crystal  symmetry  method  remark  energy of mixing from TiSe and CrSe in the P63/mmc structure [meV/atom]
Cr5 Se6 Ti1  P-31m  GGA-PBEsol  doubtful: the cell and its end members may not have kept one structure  12.56